Computed values

We ran HSE06 on a learned potential's paths on magnesium vacancy migration in majindeite (Mg$_{2}$Mo$_{3}$O$_{8}$) (ion charge: 2, path: the easiest) and found that its E$_{m}$ is 1.11 eV. We ran HSE06 on a nearest-neighbor Si$_{\mathrm{Ga}}$–Si$_{\mathrm{Ga}}$ pair in GaAs (remark: at or just beyond a band edge in HSE06) and found that its (+/2+) thermodynamic transition level above the valence band edge is 1.43 eV and its (+/2+) thermodynamic transition level below the conduction band edge is -0.08 eV. We ran r2SCAN+rVV10 on a small electron polaron in stannite Ag$_{2}$CdGeSe$_{4}$ (remark: no self-trapped carrier was found) and found that its self-trapping energy is 0.00 eV. When the (10-11) surface of Y3Ru4Al12 in P63/mmc (ending in Al over Al and 2 Y) is calculated with r²SCAN, the work function φ is 3.68 eV. We ran r²SCAN on the (20-1) surface of Bi2O2(SO4) in C2/c (ending in O over 2 O) and found that its average surface stress (f$_{xx}$ + f$_{yy}$)/2 (positive in tension) is 0.9 N/m. When a nearest-neighbor V$_{\mathrm{Si}}$–B$_{\mathrm{Si}}$ pair in Si is calculated with HSE06, the binding energy (B$_{\mathrm{Si}}$[−] + V$_{\mathrm{Si}}$[2+] → (B$_{\mathrm{Si}}$–V$_{\mathrm{Si}}$)[+], energy cost of separating the pair) is 0.86 eV, the binding energy (B$_{\mathrm{Si}}$[−] + V$_{\mathrm{Si}}$[+] → (B$_{\mathrm{Si}}$–V$_{\mathrm{Si}}$)[0], energy cost of separating the pair) is 0.71 eV and the binding energy (B$_{\mathrm{Si}}$[−] + V$_{\mathrm{Si}}$[0] → (B$_{\mathrm{Si}}$–V$_{\mathrm{Si}}$)[−], energy cost of separating the pair) is 0.11 eV. We ran r²SCAN on a neutral Rh vacancy in Rh2As in Fm-3m (Rh-rich) and found that its formation energy before geometry optimization is 1.31 eV and its Δμ$_{tot}$ is 0.0 μB. When the point defect H$_{\mathrm{i}}$ in SrCu$_{2}$O$_{4}$ in No. 88 (in equilibrium with the competing phases the host would decompose into) is calculated with r2SCAN with HSE06 band edges, the formation energy ΔE$_{f}$ with the Fermi level at the center of the bandgap is 0.36 eV.